{"compound": "BiInF₄", "space_group": "C2/c", "method": "PBEsol", "compression modulus [GPa]": 12}
{"compound": "Mg₂Y₂HgAu₃", "space_group": "I4mm", "method": "PBEsol", "remark": "without LO-TO splitting", "highest Γ-point phonon frequency [cm⁻¹]": 229}
{"compound": "Ga₂Al₂AsP₃", "space_group": "P3m1", "method": "PBEsol", "lowest zone-center optical phonon frequency (negative if imaginary) [cm⁻¹]": 57.14}
{"compound": "Sr₂Mg₃O₅", "space_group": "Immm", "system": "uniaxial ε_[001] = +1.6%, ε⊥ = 0", "method": "PBEsol", "lowest zone-center optical phonon frequency (negative if imaginary) [cm⁻¹]": -99.07, "average ε∞": 3.825, "direction-averaged n(0)": 1.956}
{"compound": "Na₂B₂ZrO₆", "space_group": "R3̄m", "method": "PBEsol", "static dielectric constant κ": 16.8}
{"compound": "In₃PAs₂", "space_group": "Imm2", "method": "GFN1-xTB (tight binding)", "elastic-constant Debye temperature TD [K]": 200.8}
{"compound": "TiNiPd₂", "space_group": "P4/mmm", "system": "at p = 6 GPa", "method": "PET-OMat-S (machine-learned potential)", "lowest zone-center optical phonon frequency (negative if imaginary) [cm⁻¹]": 134.3}
{"compound": "ZrPd₂Cu", "space_group": "I4/mmm", "method": "HSE06", "remark": "without LO-TO splitting", "highest Γ-point phonon frequency [cm⁻¹]": 197}
{"compound": "Zn3S2Se", "space_group": "P63mc", "method": "HSE06", "remark": "doubtful: it includes the strain energy of another functional's geometry", "formation enthalpy [eV/atom]": -0.93}
{"compound": "NaAgGa₂S₄", "space_group": "I4̄", "method": "PBEsol", "compression modulus [GPa]": 55}
{"compound": "MgSe", "space_group": "R3m", "method": "r2SCAN", "lowest zone-center optical phonon frequency (negative if imaginary) [cm⁻¹]": 52.82, "lattice thermal conductivity (κxx + κyy + κzz)/3 at 300 K [W/mK]": 21.58, "κL perpendicular to c at 300 K [W/mK]": 21.89, "lattice thermal conductivity κL along c at 300 K [W/mK]": 20.96, "average lattice thermal conductivity of the isotopically pure crystal at 300 K [W/mK]": 23.84}
{"compound": "YNiSb", "space_group": "P6₃/mmc", "method": "PET-OMat-S (machine-learned potential)", "GH [GPa]": 36.83, "polycrystalline Young's modulus (Hill) [GPa]": 96.97, "elastic modulus C11 [GPa]": 159.5, "elastic modulus C12 [GPa]": 95.72, "elastic modulus C13 [GPa]": 60.48, "elastic modulus C33 [GPa]": 92.85}